At the rev-vdW-DF2 level, Mo in place of one Nb atom 0.7 Å below the Si-terminated NbSi2(10-12) surface shows a closest molybdenum–niobium contact distance of 3.12 Å.